Computed values

r²SCAN+rVV10 run on V4SiAs4 (P4/mcc) finished: formation enthalpy = -0.46 eV/atom
GGA-PBEsol run on MgV2B6 (P6_3/mmc) finished: formation enthalpy = -0.59 eV/atom
r²SCAN+rVV10 run on Bi2S6O21 (P-1) finished: formation enthalpy = -1.41 eV/atom
r²SCAN+U run on TlLaCu6O8 (Fm-3m) finished: formation enthalpy = -1.12 eV/atom
r²SCAN run on Mg2BeO3 (Pmn2_1) finished: formation enthalpy = -2.94 eV/atom
r²SCAN+rVV10 run on Ag2ZnPtS4 (C2/m) finished: formation enthalpy = -0.39 eV/atom
r²SCAN run on Ca2SnPF3 (P-3m1) finished: formation enthalpy = -2.92 eV/atom
r²SCAN run on Ti3Nb2Mn5 (C2/m) finished: formation enthalpy = -0.07 eV/atom
r²SCAN run on Ca8La4Ni3Ti6N18 (C2/m) finished: formation enthalpy = -1.42 eV/atom
r²SCAN run on Mn2IrPd5 (P4/mmm) finished: formation enthalpy = -0.27 eV/atom
r²SCAN run on Fe6ScGa2Ir3O18 (P-31m) finished: formation enthalpy = -1.60 eV/atom
r²SCAN+rVV10 run on Ga3Te2 (P-3m1) finished: formation enthalpy = -0.31 eV/atom